{"formula": "MgZrPd2(110) slab", "sg": "#225", "case": "6.9 Å thin film", "xc": "HSE06", "work function φ [eV]": 3.98}
{"formula": "YbPd2Si(010) slab", "sg": "#62", "case": "3.4 Å thin film", "xc": "r2SCAN", "work function φ [eV]": 4.43}
{"formula": "Au2Ag(001) slab", "sg": "#139", "case": "6.1 Å thin film", "xc": "r2SCAN", "remark": "doubtful", "work function φ [eV]": 4.94}
{"formula": "SrNiSi2(11-20) slab", "sg": "#160", "case": "3.9 Å thin film", "xc": "PBEsol", "work function φ [eV]": 3.58}
{"formula": "VCr5(010) slab", "sg": "#65", "case": "6.0 Å thin film", "xc": "rev-vdW-DF2", "work function φ [eV]": 5.08}
{"formula": "Ti6C5", "case": "(110) thin film, ~9 Å thick, outermost Ti replaced by Zr", "xc": "HISS", "work function φ [eV]": 2.23}
{"formula": "CoSn2", "case": "(100) thin film, ~13 Å thick, outermost Sn replaced by Sc", "xc": "HSE06", "work function φ [eV]": 2.66}
{"formula": "SrZn", "case": "(001) film, about 12 Å thick, with Si for the outermost Zn", "xc": "r2SCAN", "remark": "doubtful: the cells may differ in a second way, such as a distortion that only some of them made, so their differences needn't come from the stated change", "work function φ [eV]": 2.35}
{"formula": "V3C(110) slab", "sg": "#63", "case": "8.4 Å thin film", "xc": "r²SCAN+rVV10", "work function φ [eV]": 3.90}
{"formula": "MnAg3Se4(100) slab", "sg": "#121", "case": "14.6 Å thin film", "xc": "r2SCAN", "work function φ [eV]": 5.75}
{"formula": "TaAu(101) slab", "sg": "#123", "case": "11.8 Å thin film", "xc": "HSE06", "work function φ [eV]": 4.70}
{"formula": "BaRh2Sb(10-10) slab", "sg": "#166", "case": "3.9 Å thin film", "xc": "EV93", "work function φ [eV]": 2.51}
{"formula": "RuPtNi2(100) slab", "sg": "#119", "case": "5.4 Å thin film", "xc": "PBEsol", "work function φ [eV]": 5.22}
{"formula": "NbAu2(001) slab", "sg": "#139", "case": "12.1 Å thin film", "xc": "HISS", "remark": "doubtful", "work function φ [eV]": 4.31}
{"formula": "SrZn2In", "sg": "R3m", "case": "(11-20) surface, 6.6 Å film", "xc": "r²SCAN+SOC", "work function φ [eV]": 3.44}
{"formula": "Sc2Au2Zn3", "case": "(100) thin film, ≈9-Å-thick layer with the outermost Au substituted by Ag, indices in the ordered crystal's lattice basis", "xc": "HSE06", "work function φ [eV]": 3.44}
{"formula": "MgBi2Te4", "case": "lead substitutional on bismuth (Pb_Bi) in a sheet, 1/8 substitution", "xc": "HSE06", "remark": "doubtful", "work function φ [eV]": 5.68}
{"formula": "TiVAs(100) slab", "sg": "#129", "case": "8.9 Å thin film", "xc": "HSE06", "work function φ [eV]": 3.88}
{"formula": "KPtF6", "case": "(11-20) thin film, ~7 Å thick, outermost F replaced by H", "xc": "PBEsol", "work function φ [eV]": 7.02}
{"formula": "BaPd2Sb2(100) slab", "sg": "#129", "case": "7.1 Å thin film", "xc": "HSE06", "work function φ [eV]": 3.78}
{"formula": "HfNb2Se6", "case": "antimony substitutional on niobium (Sb_Nb) in a sheet, 1/6 substitution", "xc": "vdW-DF3-opt2", "work function φ [eV]": 5.44}
{"formula": "BaMnN3(100) slab", "sg": "#63", "case": "8.3 Å thin film", "xc": "HSE06", "work function φ [eV]": 3.68}
{"formula": "ZrPtSi(10-10) slab", "sg": "#189", "case": "3.8 Å thin film", "xc": "r2SCAN", "remark": "doubtful", "work function φ [eV]": 4.74}
{"formula": "BaIrPdO6(11-20) slab", "sg": "#149", "case": "10.5 Å thin film", "xc": "BEEF-vdW", "remark": "doubtful", "work function φ [eV]": 6.20}
{"formula": "PdNi2Sn4(10-11) slab", "sg": "#166", "case": "10.6 Å thin film", "xc": "AM05", "work function φ [eV]": 4.20}
{"formula": "SrPd2Sb2(100) slab", "sg": "#129", "case": "9.3 Å thin film", "xc": "PBEsol", "work function φ [eV]": 3.99}
{"formula": "HfTiCu3(100) slab", "sg": "#129", "case": "4.8 Å thin film", "xc": "PBEsol", "work function φ [eV]": 4.07}
{"formula": "TiNbMo(11-20) slab", "sg": "#156", "case": "4.5 Å thin film", "xc": "HSE06", "work function φ [eV]": 4.46}
{"formula": "Sc3Ga(111) slab", "sg": "#221", "case": "10.0 Å thin film", "xc": "PBEsol", "work function φ [eV]": 3.76}
{"formula": "La2Rh2Pd(101) slab", "sg": "#127", "case": "3.4 Å thin film", "xc": "optB88-vdW", "work function φ [eV]": 2.88}
{"formula": "MnFe2PdNi2", "case": "(110) thin film, ≈7-Å-thick layer with the outermost Mn substituted by Pt, indices in the ordered crystal's lattice basis", "xc": "HSEsol", "work function φ [eV]": 4.56}
{"formula": "BaPdZn2", "sg": "R3m", "case": "(11-20) surface, 4.4 Å film", "xc": "HSE06", "work function φ [eV]": 2.35}